When BaIn6 in P4/nbm is calculated with DFT-r2SCAN (remark: +0.58 eV and +1.02 eV on other faces), the difference in adsorption energies (H minus O) at the r²SCAN level is 0.58 eV.